First-principles data

| crystal | system | functional | remark | log10 of the reaction probability per collision from the gas (300 °C, if the layer doesn't block it) |
|---|---|---|---|---|
| the reaction Si2H6* → 2 SiH3* on Mo(110) precovered with 4.5 N(CH3)2 per nm² | 1.12 nm² cell | harmonic transition-state theory on rev-vdW-DF2 | this method missed its lab check on clean surfaces' barriers; only an estimate, as no saddle converged | -10.2 |